Formula, Case, Functional, Remark, Result
HCO_ads → CO_ads + H_ads on aluminum-terminated NiAl(100), -, rev-vdW-DF2, -, "d(C–H) at the transition state for the bond being cleaved 1.84 Å; magnitude of the TS imaginary frequency with the slab atoms held fixed 775 cm⁻¹; q_ads(TS), net Bader charge -2.64 e; ΔE_ZPE‡ for the forward reaction -0.16 eV"
conversion of adsorbed CH3CH2I to adsorbed CH2CH2I plus adsorbed hydrogen on Rh(111) covered beforehand by 1.3 hfac per nm², "1.57 nm² cell, hfac: hexafluoroacetylacetonate", rev-vdW-DF2, further bonds break past the saddle, "d(C–H) at the transition state for the bond being cleaved 1.57 Å; magnitude of the TS imaginary frequency with the slab atoms held fixed 925 cm⁻¹; q_ads(TS), net Bader charge 0.29 e; ΔE_ZPE‡ for the forward reaction -0.16 eV"
"*HCOOH → *COOH + *H on CH2CHCH2*-precovered Ir(111), 2.9 CH2CHCH2* nm⁻²", surface cell area 1.03 nm², rev-vdW-DF2, -, "d(C–H) at the transition state for the bond being cleaved 1.19 Å; magnitude of the TS imaginary frequency with the slab atoms held fixed 127 cm⁻¹; q_ads(TS), net Bader charge -0.48 e; ΔE_ZPE‡ for the forward reaction -0.06 eV"
reaction Ni(EtCp)* → Ni(cyclo[C(CHCH3)CHCHCHCH])* + H* on Ni/Si-terminated NiSi(010) (axes b < a < c), -, rev-vdW-DF2, "the barrier may be too low, as DFT didn't follow the whole path", "d(C–H) at the transition state for the bond being cleaved 1.73 Å; magnitude of the TS imaginary frequency with the slab atoms held fixed 626 cm⁻¹; q_ads(TS), net Bader charge -0.98 e; ΔE_ZPE‡ for the forward reaction -0.20 eV"
"elementary step CH3CH(CH3)OH* ⟶ CH3CH(CH2)OH* + H* on a Ru(0001) surface precovered with 2,3-dimethylbutadiene at 1.3 nm⁻²", "1.59 nm² cell, dmbd: 2,3-dimethylbutadiene", rev-vdW-DF2, -, "d(C–H) at the transition state for the bond being cleaved 1.53 Å; magnitude of the TS imaginary frequency with the slab atoms held fixed 1016 cm⁻¹; q_ads(TS), net Bader charge -0.20 e; ΔE_ZPE‡ for the forward reaction -0.18 eV"
reaction MoH2(EtCp)2* → MoH2(cyclo[C(CH2CH2)CHCHCHCH])(EtCp)* + H* on Mo(110) precovered with 9.1 CO per nm², surface cell area 1.75 nm², rev-vdW-DF2, "the barrier may be far too high, as the path may not begin at the reactant's lowest pose", "d(C–H) at the transition state for the bond being cleaved 1.64 Å; magnitude of the TS imaginary frequency with the slab atoms held fixed 732 cm⁻¹; q_ads(TS), net Bader charge -0.50 e; ΔE_ZPE‡ for the forward reaction -0.07 eV"
"elementary step *CH3NC → *CH2NC + *H on the Si/Ti-terminated (131) facet of TiSi2 (C54 structure, a < b < c)", -, rev-vdW-DF2, -, "d(C–H) at the transition state for the bond being cleaved 1.74 Å; magnitude of the TS imaginary frequency with the slab atoms held fixed 735 cm⁻¹; q_ads(TS), net Bader charge -1.62 e; ΔE_ZPE‡ for the forward reaction -0.16 eV"
reaction W((CH3)3CN)2(N(CH3)2)2* → W((CH3)3CN)2(CH3NCH2)(N(CH3)2)* + H* on Si-terminated tetragonal WSi2(112), -, rev-vdW-DF2, -, "d(C–H) at the transition state for the bond being cleaved 1.80 Å; magnitude of the TS imaginary frequency with the slab atoms held fixed 680 cm⁻¹; q_ads(TS), net Bader charge -1.14 e"
reaction Co(tmeda)Cl2* → Co(CH3N(CH2)CH2CH2N(CH3)CH3)Cl2* + H* on Co/Si-terminated CoSi(100) precovered with 2.6 N(CH3)2 per nm², "1.56 nm² cell, tmeda: tetramethylethylenediamine", rev-vdW-DF2, "the barrier may be far too high, as the path may not begin at the reactant's lowest pose", "d(C–H) at the transition state for the bond being cleaved 1.59 Å; magnitude of the TS imaginary frequency with the slab atoms held fixed 702 cm⁻¹; q_ads(TS), net Bader charge -0.48 e; ΔE_ZPE‡ for the forward reaction -0.15 eV"
the reaction Hf(N(CH3)2)4* → Hf(CH3NCH2)(N(CH3)2)3* + H* on Si-terminated HfSi(210) (axes b < c < a), -, rev-vdW-DF2, -, "d(C–H) at the transition state for the bond being cleaved 1.65 Å; magnitude of the TS imaginary frequency with the slab atoms held fixed 1098 cm⁻¹; q_ads(TS), net Bader charge -0.80 e; ΔE_ZPE‡ for the forward reaction -0.19 eV"